Computed values

We ran HSE06 on Zr3ReAl3Si2 (P-62m) (+2% uniaxial strain along [0001]) and found that its D(E) averaged from about 0.2 eV below to about 0.2 eV above E_F is 0.435 states/eV per atom, its E(ε) − E(0) is 4.086 meV atom⁻¹ and its uniaxial stress σ (positive in tension) is 4.070 GPa. When unstrained Bi2Te3 (tetradymite, R-3m) is measured, the electron mass is 0.58 m_e (density-of-states). When Bi2Te3 (P-3m1) (-2% biaxial strain in the (0001) plane) is calculated with PBEsol+D3(BJ), the effective mass of electrons is 0.11 mₑ. When CdCl2-type CoCl2 is calculated with optB88-vdW, the Hill shear modulus is 12.60 GPa, the Young's modulus (Voigt–Reuss–Hill average) is 33.12 GPa, the single-crystal elastic constant C11 is 67.65 GPa, the single-crystal elastic constant C12 is 32.09 GPa, the single-crystal elastic constant C13 is 13.18 GPa and the single-crystal elastic constant C33 is 36.17 GPa. When Cs2RuI6 (Fm-3m) is calculated with LDA (remark: doubtful: the smearing may have much effect on the result), the net magnetic moment μ is 0.22 μB per atom.